Calculations on the gas-phase dissociative electron attachment e⁻ + VS → V⁻ + S with PBE0-D3(BJ)//ωB97X-D3(BJ) (remark: not checked against measurements) yield a thermochemical threshold energy at 0 K of 3.91 eV.

Calculations on SiHCl₃ + SiH₄ → SiH₃SiCl₃ + H₂ (silylation, gas phase) with transition-state theory with Eckart tunneling on PW6B95-D3(BJ)//ωB97X-D3(BJ) (remark: not checked against measurements) yield a log10 of the rate constant in cm³ molecule⁻¹ s⁻¹ (100 °C, high-pressure limit) of -51.7, a log10 of the rate constant in cm³ molecule⁻¹ s⁻¹ (200 °C, high-pressure limit) of -43.7, a log10 of the rate constant in cm³ molecule⁻¹ s⁻¹ (300 °C, high-pressure limit) of -38.4 and a log10 of the rate constant in cm³ molecule⁻¹ s⁻¹ (400 °C, high-pressure limit) of -34.6.

With r2SCAN + Boltzmann transport, we obtain for CsCl-type RuSi(110) roughened by a half-monolayer strip of its own atoms between two straight steps (terrace width of about 12.4 Å, 72 Å² surface unit cell) (remark: this method missed its lab check on pure metals) a diffuseness 1 - p of electron scattering (share of drift momentum lost, 0 if specular) of 0.462, an added resistivity times thickness per surface of a thick film (averaged over current directions) of 15.16 μΩ cm nm, an added resistivity times thickness per surface of a thick film (current along [001], parallel to the steps) of 9.24 μΩ cm nm and an added resistivity times thickness per surface of a thick film (current along [1-10], across the steps) of 20.90 μΩ cm nm.

With r2SCAN with HSE06 band edges, we obtain for a Ta(Al) center in Al₇BN₈ (Cm) (ordered compound, not a random alloy, Wyckoff site 4b, 4 × N at d_avg = 1.90 Å) (remark: such peaks were too low in GaN) an emission peak if radiative (hole capture at charge +1) of 1.97 eV.

Calculations on the reaction MoH2Cp2* → MoHCp2* + H* on Mo(110) precovered with 11.4 NH per nm² (1.75 nm² of surface per periodic cell) with RPBE//rev-vdW-DF2 (remark: it binds differently on the clean surface) yield an energy of the transition state less that on the clean surface, both relative to the gas of 5.15 eV.

Calculations on an O atom (in C2H3O; bonded to C, and to Ta of the surface) of reacted acetic acid (split into C2H3O (on Ta) and OH (on Ta)) on distorted, bare (100) slab of cubic TaN (coverage = 0.65/nm2) with RPBE ΔSCF on r2SCAN+rVV10 geometries (remark: its lab check passed, but had no case like this; the thin slab distorts; the surface is metastable, as it has a lower form; the slab is probably too thin, so it may be 0.4 eV off; other products may be lower) yield a core-level O 1s binding energy (from the Fermi level, calibrated to one measured line) of 531.49 eV.

Calculations on Ge–Si bond oxidation in Ge(SiH₃)₂F-SiH₃ (SiGe model cluster) by aqueous HO₂⁻ (3 extra explicit H2O, [etchant] = 1 M, multistep oxidation, not the lowest path found) with LC-ωPBE-D3(BJ)/SMD//B3LYP-D4 (remark: this method missed its lab check; rough, as a constrained structure stands in for a saddle; ωB97M-V's barriers for Ge and SiGe are far above those from measured etch rates) yield a Gibbs energy barrier at 25 °C (largest rise from the reactants or any minimum reached first) of 53.0 kJ/mol.

Calculations on a Te(Si) center in Si (net charge +2 e) with HSE06 yield an on-site force constant of Te (in any direction) of 10.3 eV/Å².

With r²SCAN, we obtain for V(O)-N(O) in InGaZnO₄ (P2/m) (cation-ordered cell, pair of O sites: 2 Ga + 2 Zn neighbours, average bond length 1.99 Å, and 2 Ga + 2 Zn neighbours, average bond length 1.99 Å, M = 1 μB at charge +2, M = 0 μB at charge +1, metastable structure in charge state +2) (remark: the pair isn't bound at some charges; one charge would lose its carrier to a band; this method missed its lab check) a transition level above valence band (+2/+1) of -0.15 eV and a transition level below conduction band (+2/+1) of 1.94 eV.

With RPBE, we obtain for ScGe2 (Cmcm) a lattice constant a of 3.9515 Å, a lattice constant b of 15.087 Å and a lattice constant c of 3.8572 Å.

With r2SCAN + transition-state theory with a kT/h prefactor, we obtain for oxygen vacancy near the a-Al₂O₃/a-InGaZn₄O₇ interface (0.1 Å into the amorphous Al2O3 from interface 1, total charge +1, reaction: H in the O vacancy → the vacancy + H on a nearby anion) (remark: one path at one site in one model; not checked against measurements) a log10 of the zero-point-corrected forward rate per second (at 125 °C) of -5.2, a log10 of the zero-point-corrected forward rate per second (at 400 °C) of 2.4, a log10 of the zero-point-corrected reverse rate per second (at 125 °C) of 3.3 and a log10 of the zero-point-corrected reverse rate per second (at 400 °C) of 7.5.

With LC-ωPBE-D3(BJ)/SMD//B3LYP-D4, we obtain for the wet-etch step in which aqueous HF₂⁻ breaks the Ge-Si bond of the SiGe cluster model Ge(SiH₃)F₂-SiH₃ (associative attack at 1 molar etchant, with 3 more water molecules included explicitly) (remark: this method missed its lab check; B3LYP-D4 and ωB97M-V disagree, so the saddle may be misplaced; ωB97M-V's barriers for Ge and SiGe are far above those from measured etch rates) a Gibbs energy barrier at 25 °C (largest rise from the reactants or any minimum reached first) of 161.8 kJ/mol and a log10 of the Eyring rate per bond in s⁻¹ (25 °C, 1 mol/L of etchant) of -15.6.

With transition-state theory on HSE06-D3(BJ)//r2SCAN+rVV10, we obtain for the reaction Ru(EtCp)* + H2 → RuH(EtCp)* + H* (with that H on an atom that held the fragment) on amorphous TiO₂ surface with 4.1 OH groups per nm² after bis(ethylcyclopentadienyl)ruthenium reacts with O-H* to form O-Ru(EtCp)* and release ethylcyclopentadiene (lateral cell area 1.46 nm², under 10 Pa of gas) (remark: not checked against measurements; includes a rearrangement of the surface; one patch of a glass that a learned potential made; the adsorbed molecule has a nearly broken bond; the product can fall back, so it assumes a further step that takes 1 s) a log10 of the net rate per site in s⁻¹, ignoring competing reactions (150 °C) of -2.4, a log10 of the net rate per site in s⁻¹, ignoring competing reactions (250 °C) of -4.0, a log10 of the net rate per site in s⁻¹, ignoring competing reactions (350 °C) of -5.0 and a log10 of the net rate per site in s⁻¹, ignoring competing reactions (450 °C) of -5.8.

With HISS, we obtain for an interstitial O₂ molecule in amorphous In-Ga-Zn oxide (In:Ga:Zn = 2:3:1) (located by a void, where at net charge 0 it sits as triplet molecular O₂, one end forming a 2.53 Å In–O bond and the other O free of metal bonds) (remark: a learned potential made the glass; not checked against measurements, and a related check on crystals missed; one site in one model) an effective correlation energy U of 0.57 eV.

Calculations on SF₆ on clean InP(110) (undissociated, 0.68 molecules/nm²) with RPBE-D3//r2SCAN+rVV10 (remark: the same calculation in r2SCAN+rVV10 missed its lab check; at best metastable, as a reacted form is lower in r2SCAN+rVV10) yield an adsorption energy (negative if bound) of -0.19 eV.

With ωB97M-V//ωB97X-D3(BJ), we obtain for the gas-phase dissociative electron attachment e⁻ + iPr-fmd → (CH3)2CHNCHN⁻ + iPr (parent molecule: the neutral radical of the N,N'-diisopropylformamidinato ligand) (remark: not checked against measurements) a thermochemical threshold energy at 0 K of 1.33 eV.

With rev-vdW-DF2, we obtain for C₂H₅(ads) → C₂H₄(ads) + H(ads) on the W(110) surface a C-H distance in the transition state (breaking bond) of 1.52 Å, a magnitude of the transition state's imaginary frequency (rigid slab) of 996 cm-1, a net Bader charge on the adsorbate in the transition state of -0.68 e and a zero-point correction to the forward barrier of -0.13 eV.

Calculations on the A step (close-packed, with a square microfacet) on the (111) surface of NiSi2 (fluorite structure, unreconstructed, terrace ending in a whole Si-Ni-Si layer, one layer high, from the vicinal (223) surface with terraces 15.4 Å wide, lowest-energy edge termination in PBEsol at midway chemical potentials, whose least coordinated atom is Si with 5 neighbours, stoichiometric) with GGA-PBEsol yield a lowering of the step energy by relaxation (per period) of 248 meV, a number of missing neighbours per period (within 2.80 Å, beyond the terraces') of 2.67, a step period of 3.81 Å and a step height of 3.11 Å.

Calculations on one In atom on a free-standing trigonal-prismatic (1H) WSe₂ monolayer missing two adjacent Se atoms from its upper face with r2SCAN+rVV10 (remark: not checked against measurements) yield a barrier to pass through the sheet from where it lands (from above) of 4.61 eV and a barrier to pass through the sheet from where it lands (from below) of 3.85 eV.

Calculations on the recoil ejection of O from the surface of amorphous SiO2 with 4.1 Si-CH3 per nm² (O sitting 1.86 Å below the top atom, 2-fold coordinated to substrate Si, kicked straight out along the normal, lateral cell area 1.45 nm², 0 K) with r²SCAN (remark: not checked against measurements; a learned potential made the glass) yield a frozen-atom removal energy (to take neutral O far away with every atom frozen) of 9.09 eV.

Calculations on a single N-for-Mo substitution 1.1 Å under the terminating Si plane of tetragonal MoSi₂(112) (optimized geometry has N off its nominal site) with rev-vdW-DF2 yield a height of N above the clean surface's top atoms of -0.22 Å, a displacement of N from the lattice site of 1.61 Å, a distance from N to the nearest Si of 1.75 Å, a Bader charge of N of -2.18 e and a largest displacement of a host atom of 0.86 Å.

Calculations on W_In with added H near the a-HfO₂/a-In₃GaZn₂O₈ interface (distance from interface 1 into the amorphous In₃GaZn₂O₈: 3.0 Å) with HISS (remark: one site in one model; the passivant doesn't stay bonded at the defect; not checked against measurements) yield a passivation reaction energy (negative if exothermic) exchanging atoms with H2 molecules (Fermi level at mid-gap of amorphous In3GaZn2O8) of -1.55 eV.

With HSE06 on r2SCAN geometries, we obtain for a Ga atom (bonded to 4 O; 2.69 Å from the defect) at interstitial H (charge -1; as H on metal; nearest metals Zn at 1.6 Å, Ga at 1.8 Å, Ga at 2.7 Å, Ga at 3.4 Å and Ga at 3.4 Å) in amorphous 1:4:1 indium-gallium-zinc oxide (remark: such values missed their lab check; a learned potential made the glass; usually not the lowest form at this charge; the sign means little, as η is near 1) a quadrupole coupling C_Q of ⁷¹Ga of 12.6 MHz.

Calculations on O-segregated Cu(111)/Ti(0001) coincidence interface (A = 0.66 nm² per solute, coincidence lattice of 4:3 surface meshes, azimuthal rotation 30°, Ti strained by -0.6% and -0.6%) with r²SCAN (remark: not checked against measurements; an idealized interface, with no sites tried inside the Ti; the conductor would break within itself first) yield a free-surface segregation energy from an interstitial site in bulk Cu (negative if bound) (solute on the Ti fracture surface) of -6.06 eV.